r2SCAN+rVV10 run on BiY5Te4 in No. 71 finished: cell volume per atom = 29.4 Å³/atom
r2SCAN+rVV10 run on CdCuAgSiTe4 in No. 82 finished: incompressibility = 52 GPa
r2SCAN meta-GGA run on Ag5Mg2 in No. 15 finished: ΔHf = -0.12 eV atom⁻¹
r2SCAN+U run on CrAgF6 in No. 2 finished: ΔHf = -2.16 eV atom⁻¹
r2SCAN meta-GGA run on AlK2HF4 (211) in No. 123 finished: γ_surf = 0.37 J/m2
r2SCAN+U run on AlMnBiO5 in No. 55 finished: ΔHf = -2.20 eV atom⁻¹
r2SCAN+rVV10 run on anti-Ruddlesden-Popper Sr4Sb2O in No. 139 finished: electron density-of-states effective mass = 0.31 mₑ, DOS effective mass md* for holes = 1.03 mₑ, smallest splitting between the lowest and next conduction bands near the conduction band minimum = 0.46 eV, smallest principal value of the conduction-band effective mass tensor = 0.19 mₑ, m*e along the heaviest axis = 0.89 mₑ, energy separation between the CBM and the opposite-spin conduction band edge = 0.00 eV
Boltzmann equation in the hybrid HSE06 run on Ti2Sc2O7 in No. 12, temperature: 300 finished: average κL at room temperature (HSE06, BTE) = 7.89 W m-1 K-1, min. principal κL (300 K, BTE, HSE06) = 7.47 W m-1 K-1, κL anisotropy (max/min) at room temperature from the HSE06 phonon BTE = 1.14, average phonon linewidth-to-frequency ratio at room temperature from the Boltzmann transport equation with HSE06 = 2.66 %, off-diagonal share of the lattice thermal conductivity at room temperature in an HSE06 BTE calculation = 7.11 %